Simulation summary

Q: What does MACE-MPA-0 (machine-learned potential) give for Ni4InSb (space group Cmcm)?
A: The V/N is 14.5 A^3/atom.

Q: What does PBEsol give for the (100) surface of α-TeO2 (space group P41212) (7.3 Å film)?
A: The ionization energy is 5.79 eV.

Q: What does r2SCAN give for Co₂Pt₃NiCuAu (space group #2)?
A: The net magnetization is 0.68 μB/atom.

Task: estimate the MS-PBEl result for a (101̄0)-oriented BaCu₄As₂ surface (space group #166) (6.0 Å thick film).
Answer: density of electronic states g(E) within roughly 0.2 eV on either side of the Fermi level 0.325 states/eV per atom

Task: estimate the HSE06 result for the (001) surface of IrBiTe (space group P213) (16.3 Å film).
Answer: theoretical Eg^dir 0.792 eV

Q: What does r2SCAN+D4 give for a neutral Al vacancy (site 2 of 8) in Al8N7P (space group Cm) (32-atom cell) (remark: doubtful)?
A: The M_tot per cell is 0.065 μ_B and the highest spin moment of any atom is 0.005 μ_B.

Q: What does r2SCAN give for BaCaCuBiO₅ (space group #99)?
A: The density of electronic states g(E) within roughly 0.4 eV on either side of the Fermi level is 0.197 states/eV per atom and the highest spin moment of any atom is 0.000 μ_B.

Q: What does r2SCAN give for ordered Ba₀.₅Sr₀.₅CaCuN (space group #38)?
A: The Debye temperature derived from elastic moduli is 294.8 K.

Q: What does SevenNet-l3i5 (machine-learned potential) give for a neutral As vacancy (site 3 of 3) in In4GaAs3Sb2 (space group Cm) (30-atom cell, from the pure elements)?
A: The defect formation enthalpy ΔHf is 2.09 eV.

Task: estimate the LDA result for Sn_Bi (site 2 of 2) in barium bismuthate (space group #146) (substituted fraction x = 1/8) (remark: doubtful: a missing or small moment may come from starting with too little spin, or none).
Answer: M_tot per cell 0.001 μ_B and highest spin moment of any atom 0.000 μ_B

Task: estimate the r2SCAN result for BaTaNb₃O₆ (space group #139).
Answer: density of electronic states g(E) within roughly 0.4 eV on either side of the Fermi level 0.217 states/eV per atom and ΔE_mix vs. P4/mmm BaNb₄O₆ and P4/mmm BaTa₄O₆ -6.382 meV/atom

Task: estimate the PBEsol result for Bi_Mo in W₃MoCrN₅ (space group #156) (substituted fraction x = 1/4).
Answer: mean dopant-site bond length (CN = 6) 2.819 Å and change in cell volume per atom 10.64 %

Task: estimate the HSE06 result for Ag_Mo in rhombohedral molybdenum diboride (substituted fraction x = 1/8).
Answer: density of electronic states g(E) within roughly 0.4 eV on either side of the Fermi level 0.232 states/eV per atom

Task: estimate the PBEsol result for Sr4Zn3HgO8 (space group R-3m).
Answer: V/N 19.0 A^3/atom

Q: What does PBEsol give for Mn_Cu in CuZrP₂ (space group #129) (substituted fraction x = 1/8)?
A: The density of electronic states g(E) within roughly 0.4 eV on either side of the Fermi level is 0.344 states/eV per atom, the DOS spin polarization near EF is -15.57 %, the M_tot per cell is 2.397 μ_B and the highest spin moment of any atom is 2.123 μ_B.

Task: estimate the optB88-vdW result for the (10-10) surface of Ca3RhGa3Ge2 (space group P-62m) (5.9 Å film).
Answer: density of electronic states g(E) within roughly 0.2 eV on either side of the Fermi level 1.023 states/eV per atom

Q: What does r2SCAN give for V_O⁰ (4-fold site) in SrPtO₃ (space group #63) (30-atom supercell)?
A: The max. displacement of host atoms is 0.144 Å.

Q: What does PBEsol give for Pb substituting for Sb in a sheet of GeSbTe3 (1 in 8)?
A: The density of electronic states g(E) within roughly 0.4 eV on either side of the Fermi level is 0.505 states/eV per atom.

Q: What does HSE06 give for CdPbP₂ (space group #122)?
A: The V/N is 26.8 A^3/atom.

Q: What does MACE-MPA-0 (machine-learned potential) give for Zn₆SiGe₂O₁₂ (space group #1)?
A: The V/N is 13.6 A^3/atom.

Q: What does r2SCAN give for Pd_Mg⁰ in MgPd₂Cu (space group #123) (32-atom supercell)?
A: The density of electronic states g(E) within roughly 0.4 eV on either side of the Fermi level is 0.269 states/eV per atom.

Task: estimate the PBEsol result for ordered In₀.₅Ga₀.₂₅Al₀.₂₅P₀.₂₅As₀.₇₅ (space group #42).
Answer: mh* (harmonic average over directions) 0.093 m₀ and ΔE_mix vs. Pmm2 In₃AlPAs₃ and Pmm2 Ga₃AlPAs₃ 6.283 meV/atom

Q: What does GAM give for a (010)-oriented orthorhombic silver gallium sulfide surface (7.9 Å thick film) (remark: doubtful: it includes the strain energy of another functional's geometry)?
A: The γ_surf is 0.33 J/m^2.

Task: estimate the HSE06 result for Ba_Ca in CaZr₂TeO₈ (space group #65) (substituted fraction x = 1/4).
Answer: energy of substitution 2.40 eV